DFT results

## Eu₄MgSi₂N₆ (No. 70)
PBE+U results
E_form: -1.21 eV atom⁻¹